Compound; Space group; Functional; Platinum electric field gradient (Vzz) [×10²¹ V/m²]; Electric field gradient asymmetry η at the platinum nucleus
Al4PtRhSr2; Amm2; r2SCAN meta-GGA; 24.1; 0.42